With HSE06 with spin-orbit coupling where it matters, at 300 K, we obtain for FeSi-type RuGe a density-of-states mass of the holes in HSE06 of 3.45 mₑ.